DFT results

Calculations on Hf(NO3)4 adsorbed on native oxide of molybdenum, modeled as amorphous MoO3 with 4.1 OH per nm² (1.46 nm² cell) with r2SCAN+rVV10 (remark: one patch of a glass that a learned potential made) yield a minimum Hf(molecule)–O(surface) distance of 2.19 angstrom, a minimum O(molecule)–H(surface) distance of 1.93 angstrom, a percentage elongation of the most stretched Hf-O bond of the adsorbate of 5 % and a Bader net charge of the adsorbate of -0.05 e.

Calculations on tetrakis(dimethylamido)hafnium adsorbed on a full inhibitor layer of 2,2,6,6-tetramethyl-3,5-heptanedione (enol) (bound by Hthd + OH* → C11H19O2* + H2O; 1.4 per nm²), less one molecule per cell, on OH-terminated amorphous SiO2 (4.1 OH nm⁻²) (1.45 nm² cell) with r2SCAN+rVV10 (remark: one patch of a glass that a learned potential made; the slab has a lower form) yield a minimum Hf(molecule)–O(surface) distance of 2.44 angstrom, a z-position of the precursor Hf relative to the top heavy atom of the undisturbed layer of -1.3 angstrom and a Bader net charge of the adsorbate of 0.02 e.